Computed values

r2SCAN ΔSCF on r2SCAN+rVV10 geometries run on clean Ir(111), surface Ir atom (bonded to 9 Ir, and to C of the adsorbate; 0.2 Å above the adsorbate-free surface's top heavy atom; one of 2 alike) beside intact adsorbed benzotriazole, 0.98 nm⁻² coverage (remark: its lab check passed, but had no case like this) finished: binding energy of the Ir 4f7/2 photoemission line (zero at the Fermi level, calibrated using one measured line) = 60.41 eV, XPS chemical shift of Ir 4f7/2 from the substrate component = -0.40 eV, Ir 4f7/2 BE shift from the substrate line (initial-state part only) = -0.50 eV, final-state contribution to the Ir 4f7/2 core-level shift relative to the substrate peak = 0.10 eV